Simulation summary

[HSE06 hybrid DFT] tin atom replacing hafnium in a free-standing 1T-HfSe2 monolayer (remark: such values missed their lab check): transition level above valence band (0/-1) = 1.02 eV, transition level below conduction band (0/-1) = 0.34 eV, transition level relative to the vacuum level (0/-1) = -5.11 eV
[r2SCAN+rVV10] SnO (monolayer, free-standing), defect: V_O (remark: such values missed their lab check): transition level above valence band (-1/-2) = 3.20 eV, transition level below conduction band (-1/-2) = 0.22 eV, transition level relative to the vacuum level (-1/-2) = -2.66 eV
[r2SCAN with HSE06 band edges] magnesium aluminate spinel in Fd-3m, interstitial nitrogen (remark: a lower state may be missing; the host's gap may be too narrow): transition level above valence band (+1/0) = 2.68 eV, transition level below conduction band (+1/0) = 4.50 eV, transition level above valence band (0/-1) = 3.82 eV, transition level below conduction band (0/-1) = 3.36 eV
[HISS] monoclinic HfO2 in P21/c, interstitial Ru, net spin 2 μB at charge +2 and 1 μB at charge +1 (remark: the spin is unsure; this method missed its lab check): transition level above valence band (+2/+1) = 3.33 eV, transition level below conduction band (+2/+1) = 3.25 eV